First-principles data

formula & symmetry & case & theory & remark & result & measured \\
\hline
barium magnesium sulfide BaMgS$_2$ & R-3m & - & GGA-PBEsol & - & ρ$_{calc}$ 3.888 g/cm3; mean nearest-neighbour distance 2.808 angstrom; a-axis length 4.079 angstrom; unit-cell parameter c 20.07 angstrom; ⟨d$_{NN}$⟩ (Ba site, 6-fold coordination) 3.086 angstrom & - \\
Al$_4$Te$_2$SeS & P3m1 & cell parameters taken from Ga$_4$Te$_2$SeS & GW (G₀W₀@PBE) & - & calculated bandgap 1.35 eV & - \\
niobium selenide Nb$_2$Se$_5$ & Cmmm & - & GGA-PBE & - & mean atomic volume 29.9 Å^3/atom & - \\
Co4TaZrSi4 & C2/m & - & MACE-MPA-0 (machine-learned potential) & without LO-TO splitting & highest phonon wavenumber at q = 0 (without LO–TO splitting) 492 1/cm & - \\
CdZn2Te3 & C2221 & +1.5% biaxial strain in the (100) plane & GLLB-SC & - & hole eff. mass (directional harmonic avg.) 0.223 m_0 & - \\
intermetallic Pt$_3$Pd & Cmmm & +1% [100] uniaxial strain & CHGNet 0.3.0 (machine-learned potential) & - & mean atomic volume 15.6 Å^3/atom & - \\
InGa3As3Sb & Pmm2 & - & PET-OMat-S (machine-learned potential) & - & mean atomic volume 26.7 Å^3/atom & - \\
sodium copper sulfide NaCuS & P4/nmm & biaxial ε$_∥$ = +2%, (001) plane & GGA-PBEsol & - & hole eff. mass (directional harmonic avg.) 0.262 m_0; strain energy 3.655 meV per atom; average in-plane normal stress (+ tensile, − compressive) 1.801 GPa & - \\
ordered Si$_{0.25}$Ge$_{0.75}$C & P-43m & +2% [001] uniaxial strain & GGA-PBEsol & - & mean atomic volume 11.6 Å^3/atom & - \\
GdZnTl & P63/mmc & +1.6% biaxial strain in the (0001) plane & GGA-PBEsol & doubtful & electronic DOS in a window of about ±0.2 eV centered on the Fermi energy 0.604 states/eV per atom; spin polarization ratio near the Fermi energy -30.62 %; strain energy 4.626 meV per atom & - \\
D022 TaAl3 & I4/mmm & - & r²SCAN & - & elastic stiffness coefficient c$_{33}$ 302.0 GPa; elastic stiffness coefficient c$_{44}$ 117.1 GPa; VRH Poisson's ratio 0.181; isotropic aggregate V$_P$ 6.543 km/s; speed of sound (shear waves, polycrystal) 4.083 km/s; Debye temperature from elastic constants 535.5 K & - \\
lithium lead niobium oxide Li$_2$PbNb$_2$O$_7$ & I4/mmm & - & HSE06@PBE & - & calculated minimum direct band gap 4.136 eV & - \\
Rh2Pt & R32 & - & vdW-DF & - & electronic DOS in a window of about ±0.2 eV centered on the Fermi energy 2.289 states/eV per atom & - \\
lanthanum manganese copper germanide LaMnCuGe$_2$ & I-4m2 & - & GGA-PBE & - & E$_f$ -0.50 eV/atom & - \\
intermetallic CrPb & P6$_3$/mmc & - & GGA-PBE & not the ground state & mean atomic volume 23.5 Å^3/atom & - \\
barium lead zirconium oxide BaPbZr$_2$O$_6$ & Cm & biaxial ε$_∥$ = -0.75%, (100) plane & GGA-PBEsol & - & average electron effective mass 0.61 m_0 & - \\
TaSbO$_5$ & Cmcm & at 1.5 GPa & GGA-PBE & - & mean atomic volume 18.4 Å^3/atom & - \\
Mg$_6$Zn$_2$BN & P4/mmm & - & MACE-MPA-0 (machine-learned potential) & - & elastic stiffness coefficient c$_{44}$ 20.75 GPa & - \\
magnesium manganese selenide MgMn$_3$Se$_4$ & P-4m2 & - & GGA-PBEsol & - & maximum local spin moment 4.038 μ_B & - \\
strontium zirconium tin oxide Sr$_2$ZrSnO$_6$ & P4/mbm & - & GGA-PBE & - & energy difference ΔE with respect to the I4/m ordered configuration 8.973 meV per atom & - \\
KZnP & P63/mmc & +2% biaxial strain in the (0001) plane, other dimensions held & PET-OMat-S+D3(BJ) (machine-learned potential) & without LO-TO splitting & highest phonon wavenumber at q = 0 (without LO–TO splitting) 293 1/cm & - \\
ordered In$_{0.5}$Al$_{0.5}$N & Pmn2$_1$ & - & RPBE+D3 & - & hole eff. mass (directional harmonic avg.) 0.437 m_0 & - \\
potassium scandium copper iodide K$_2$ScCuI$_6$ & Fm-3m & - & GGA-PBEsol & - & ρ$_{calc}$ 4.365 g/cm3; mean nearest-neighbour distance 3.038 angstrom; a-axis length 11.30 angstrom; ⟨d$_{NN}$⟩ (Sc site, 6-fold coordination) 2.860 angstrom & - \\
HfNbO4 & P-4m2 & +0.75% uniaxial strain along [100] & GGA-PBEsol & - & unit-cell parameter c 5.033 angstrom; ρ$_{calc}$ 8.786 g/cm3; mean nearest-neighbour distance 2.048 angstrom; d$_{min}$(Hf–first shell) 2.056 angstrom; maximum distance from Hf to its first-shell neighbors 2.064 angstrom; mean transverse strain ε$_{trans}$ -0.238 % & - \\
Hf4Se5Te3 & Cm & Cm order with 46% unlike pairs & PBE+D3(BJ) & - & ρ$_{calc}$ 7.870 g/cm3; mean nearest-neighbour distance 2.710 angstrom; a-axis length 26.19 angstrom; b 3.780 angstrom; unit-cell parameter c 6.538 angstrom; angle β between the conventional lattice vectors a and c 103.5 degrees & - \\
intermetallic Hf$_3$Zn & Pmm2 & - & SevenNet-l3i5 (machine-learned potential) & - & mean atomic volume 20.5 Å^3/atom & - \\
intermetallic FeCoPt$_2$ & I-4m2 & - & GGA-PBE & - & magnetization M 1.36 Bohr magnetons per atom & - \\
Cu$_2$SnGeO$_6$ & R3 & - & RPBE & doubtful: it includes the strain energy of another functional's geometry & E$_f$ -0.84 eV/atom & - \\
cinnabar-type CdTe & P3121 & -1.5% biaxial strain in the (0001) plane & r2SCAN0 & doubtful: the step to a band edge, which was taken from another method's bands, may not hold here & calculated minimum direct band gap 2.064 eV & unstrained CdTe (sphalerite, F-43m): band gap = 1.5 eV (at Γ) \\
B2 WMo & Pm-3m & -4.5% uniaxial strain along [111] & PET-OMAD-S (machine-learned potential) & - & softest optical mode frequency at q = 0 (negative if unstable) 181.8 1/cm & - \\
rubidium calcium hydride Rb$_2$CaH$_4$ & I4/mmm & - & rVV10 & - & average electron effective mass 0.75 m_0 & - \\
gallium(III) nitride (GaN) & P6$_3$/mmc & - & GGA-PBE & - & ρ$_{calc}$ 5.946 g/cm3; mean nearest-neighbour distance 1.920 angstrom; a-axis length 3.326 angstrom; unit-cell parameter c 4.883 angstrom; ⟨d$_{NN}$⟩ (Ga site, 5-fold coordination) 2.129 angstrom & GaN (wurtzite, P63mc): density = 6.09 g/cm³ (300 K) \\